Ba2H2AtCl (P4mm) / PBEsol0 (remark: doubtful: it includes the strain energy of another functional's geometry) / alloy formation enthalpy from the P4/nmm parent compounds BaHAt and BaHCl 28.78 meV per atom